With r²SCAN + Boltzmann transport with a constant relaxation time, we obtain for half-Heusler BiAuCa (geometry optimized at the r²SCAN level) (remark: this method missed its lab check on Hall coefficients for a constant mean free path; without dispersion, so weakly bound layers or chains may lie too far apart) a 295 K ordinary Hall coeff. (low field, − for electrons, + for holes) of -52.4 ×10⁻¹⁰ m³/C.
Calculations on PbTiO$_{3}$ with the perovskite structure ((001) film, +1% biaxial epitaxial strain, Amm2, a$_{pc}$ ≤ b$_{pc}$) with DFT-PBEsol (remark: not checked against measurements) yield an avg. Ti polar shift ∥ a of 0.204 angstrom, a mean polar displacement Δ_Ti along b of 0.204 angstrom and a c component of the average Ti polar displacement of 0.000 angstrom.
Calculations on the gas-phase dissociative electron attachment e⁻ + Me-amd → CH3NC(CH3)N + CH3⁻ (parent molecule: the neutral radical of the N,N'-dimethylacetamidinato ligand) with r²SCAN-D4//ωB97X-D3(BJ) (remark: not checked against measurements) yield a thermochemical onset at 0 K of 3.03 eV.
Calculations on Ti on Si's site next to interstitial H in β-Si3N4 in P63/m (charge 0, spin 1/2, about Cs symmetry, nucleus: Si with 4 N at 1.73 to 1.74 Å, 4.64 Å from the atom with the most spin) with DD-PBE0 on HSE06 geometries (remark: the isotropic part lacks core polarization) yield a ²⁹Si Fermi contact term of -4.26 MHz and an axial component b of the ²⁹Si hyperfine tensor (A∥ = a + 2b) of -0.39 MHz.
Calculations on the gas-phase reaction SiCp(NMe2)3 → SiCp(NMe2)2 + NMe2 with r²SCAN-D4//PBE0-D3(BJ) (remark: not checked against measurements) yield a bond-breaking enthalpy at 298 K of 361.1 kJ mol⁻¹.
With hybrid DFT (HSE06), we obtain for O_int inside the layer in free-standing BiOCl monolayer (remark: a further charge may be stable) an equilibrium charge state at midgap of 0.00 e, a q$_{max}$ (stable charge states) of 2 e and a smallest stable q (signed) of 0.00 e.
With HSE06 on r²SCAN geometries, we obtain for an O atom (bonded to 2 In and 2 Zn; 3.58 Å from the defect) at an O vacancy (charge 0; the missing O was bonded to 1 In and 3 Zn; nearest metals In at 1.2 Å, Zn at 2.0 Å, Zn at 2.4 Å, Zn at 2.8 Å and Zn at 3.3 Å) in amorphous phase of In-Ga-Zn-O with 3:1:1 cation stoichiometry (remark: such values missed their lab check; a learned potential made the glass) a ¹⁷O quadrupolar coupling constant C_Q of -1.88 MHz.
With DFT (r2SCAN), we obtain for migration of the B interstitial in zinc blende GaAs (path: the lowest for long-range travel, charge +1) (remark: a rival form or path lies close; this method missed its lab check) a lowest eigenvalue of the saddle-point elastic dipole tensor relative to the orientation-averaged ground state (positive for lattice expansion) of -6.0 eV, an intermediate principal value of the saddle-point elastic dipole tensor relative to the orientation-averaged ground state (positive = expansive) of -0.1 eV and a largest principal value of the saddle-point elastic dipole tensor relative to the orientationally averaged ground-state dipole tensor (positive for lattice expansion) of 8.5 eV.
Calculations on the gas-phase dissociative ionization e⁻ + GeMe3(NMe2) → GeMe2(NMe2)⁺ + CH3 + 2 e⁻ with ωB97M-V//ωB97X-D3(BJ) (remark: not checked against measurements) yield a thermochemical onset at 0 K of 8.98 eV.
With PBE0-D3(BJ)/SMD//B3LYP-D4, we obtain for B–O hydrolysis assisted by H$_{3}$PO$_{4}$(aq) in borosilicate glass modeled as the B(OH)$_{2}$–OSi(OH)$_{3}$ cluster (extra explicit waters: 3, etchant: 1 M, mechanism: associative) (remark: this method missed its lab check; in ωB97M-V/SMD it lies below a neighboring minimum, so is no barrier from that side) a Gibbs free energy change from the isolated reactants to the second transition state (involving 2 H transfers) at 25 °C of 45.2 kJ mol⁻¹ and a ΔG(separated reactants → B-O cleavage TS3) at 25 °C of 50.5 kJ mol⁻¹.
Calculations on the initial uptake of tetrakis(dimethylamido)hafnium after the inhibitor trichloro(propyl)silane (100 Pa; a full layer wherever it stays) on pristine W(110) compared with an amorphous Si$_{3}$N$_{4}$ surface carrying 4.3 NH$_{2}$ and 4.3 NH groups per nm² (10 Pa precursor partial pressure) with transition-state theory on rev-vdW-DF2//r²SCAN+rVV10 (no better than guessing on published processes) (remark: this method missed its lab check on sticking probabilities; first steps on ideal surfaces, not a film's selectivity; one patch of a glass that a learned potential made; the limits are for a further step that takes 1 s or no time; the slab has a lower form; this approach missed its lab check on selectivity; uptake on Si3N4 is rough; uptake on W(110) is rough) yield a lower limit of log10 r$_{uptake}$(W(110)) − log10 r$_{uptake}$(Si$_{3}$N$_{4}$) at 150 °C of 30.9, a lower limit of log10 r$_{uptake}$(W(110)) − log10 r$_{uptake}$(Si$_{3}$N$_{4}$) at 250 °C of 22.5, a maximum log10 ratio of uptake rates, W(110) over Si$_{3}$N$_{4}$, at 150 °C (upper bound) of 32.7 and a maximum log10 ratio of uptake rates, W(110) over Si$_{3}$N$_{4}$, at 250 °C (upper bound) of 26.5.
With ωB97M-V//ωB97X-D3(BJ), we obtain for the removal of OAc from gaseous In(OAc)$_{3}$ to leave In(OAc)$_{2}$ (remark: not checked against measurements) a dissociation energy at 0 K of 4.23 eV.